When interstitial Rh (Rh_i) diffusion in NiSi2 (space group Fm-3m) is calculated with optB86b-vdW on r²SCAN geometries (remark: not checked against measurements), the migration barrier in all three dimensions is 2.56 eV and the solution energy at the highest saddle point, relative to bulk Rh is 2.76 eV.